| crystal | system | method | remark | polar displacement at the film center normalized to the bulk value (along the bulk polar direction) [%] | mid-film cation–anion polar displacement (in-plane magnitude) [Å] | polar displacement of cations relative to anions at the film center, toward the positive surface [Å] |
|---|---|---|---|---|---|---|
| vacuum-separated ZrO2 (001) slab containing 3 cation planes and constructed from the non-centrosymmetric orthorhombic structure (space group Pca2_1) | c-axis polarization, 27 Å² cell, 2 H2O added to each surface, 1 H⁺ relocated from the positively poled to the negatively poled surface | r2SCAN+rVV10 | not checked against measurements | 106 | 0.038 | 0.307 |
| vacuum-separated HfO2 (111) slab containing 5 cation planes and constructed from the non-centrosymmetric orthorhombic structure (space group Pca2_1) | in-plane lattice biaxially strained by -3%, c is the polar axis, negative face decorated with H⁺ and positive face with OH⁻, each at 1 per 42 Å² | r2SCAN+rVV10 | not checked against measurements | 100 | 0.238 | 0.194 |